an N vacancy near the interface of Al2O3 on Al0.25Ga0.75N(0001), 0.9 Å into the Al0.25Ga0.75N from interface 2, the N face, (000-1), of Al0.25Ga0.75N against Al2O3, at a site bonded to 1 Al + 3 Ga; HSE06 (remark: one site in one model); net spin moment of the cell at charge +2: 1 μB; shortest Ga···Ga separation across the vacancy, charge state +2: 3.47 Å; Hirshfeld spin moment of the Ga atom carrying the most spin, charge state +2: 0.19 μB